Calculated properties

crystal, space group, method, V/N [Å3/atom]
YScCl3, C2/m, HSEsol, 25.2